Calculations on an O atom (bonded to 1 In, 1 Ga and 2 Zn; 2.95 Å from the defect) at an O vacancy (charge 0; the missing O was bonded to 2 Ga and 1 Zn; nearest metals Zn at 1.4 Å, Ga at 1.7 Å, Ga at 2.8 Å, Ga at 3.6 Å and In at 3.7 Å) in amorphous InGaZnO4 with a low mass density of 5.24 g cm⁻³ with LAK on r²SCAN geometries (remark: such values missed their lab check; a learned potential made the glass) yield a ¹⁷O NMR quadrupolar coupling parameter C_Q of 2.51 MHz.